Calculated properties

## Ti5NbAl6 (Immm)
r²SCAN results
average Bader volume of Ti: 12.7 Å³
average Bader volume of Nb: 20.1 Å³
average Bader volume of Al: 18.4 Å³

## rhombohedral CGaMn2 (R-3m)
r²SCAN results
interband imaginary permittivity ε″ at 0.5 eV: 42
interband imaginary permittivity ε″ at 0.75 eV: 31
interband imaginary permittivity ε″ at 1 eV: 25
interband imaginary permittivity ε″ at 1.25 eV: 29
interband imaginary permittivity ε″ at 1.5 eV: 32
interband imaginary permittivity ε″ at 2 eV: 29